DFT results

At the r2SCAN level, the point defect Ru<sub>Si</sub> in 4H-CSi (4H structure, h site of the Si sublattice, charge-neutral defect) shows an off-centre shift of ruthenium relative to the lattice site of 0.00 Å.